[HSE06] Si, Pt-S pair (PtSi–SSi), charge -1, spin 1/2, about Cs symmetry, nucleus: Si with 4 Si at 2.36 to 2.39 Å, 4.03 Å from the atom with the most spin, mean of 2 alike (remark: this charge is never the stable one; rough, as it's sensitive to the k-mesh; the isotropic part lacks core polarization): eigenvalue of A(²⁹Si) closest to zero = -12.4 MHz, ²⁹Si hyperfine parameter A2 (principal values ordered by magnitude) = -12.6 MHz, ²⁹Si principal hyperfine coupling constant of largest magnitude = -19.0 MHz